At the DFT-r2SCAN level, an O atom (bonded to 2 In and 1 Zn; 2.98 Å from the defect) at an O vacancy with one H 3.5 Å away (charge -1; as H on metal; the missing O was bonded to 1 In and 3 Zn; the metals nearest to the vacant site are In at 1.6 Å, In at 1.8 Å, Zn at 2.0 Å, Zn at 3.6 Å and In at 3.9 Å) in melt-quenched amorphous InGaZnO4 (quench rate 270 K/ps) (remark: not checked against measurements; a learned potential made the glass; metals trap two of the electrons, and in HSE06 such forms are almost never as stable as charge +1; includes a lasting rearrangement of the glass; without the cell's charged background, about 0.2 eV higher per unit of positive charge; with the core hole its sign may differ) shows an initial-state O 1s core-level shift (CLS) from the mean O binding energy in the defect-free film of -0.35 eV and an initial-state contribution to the O 1s binding energy shift, referenced to the same atom with no defect present of -0.02 eV.
According to DFT-r2SCAN, an O atom (bonded to 2 Ga and 1 Zn; 2.29 Å from the defect) at interstitial H (charge -1; as a hydroxyl; nearest metals Ga at 2.2 Å, Zn at 2.5 Å, Ga at 2.5 Å, Ga at 2.7 Å and Ga at 3.1 Å) in amorphous gallium-zinc oxide (5:1 Ga:Zn) (remark: not checked against measurements; a learned potential made the glass; metals trap two of the electrons; includes a lasting rearrangement of the glass; without the cell's charged background, about 0.2 eV higher per unit of positive charge; with the core hole its sign may differ) has an initial-state O 1s core-level shift (CLS) from the mean O binding energy in the defect-free film of -0.08 eV and an initial-state contribution to the O 1s binding energy shift, referenced to the same atom with no defect present of -0.30 eV.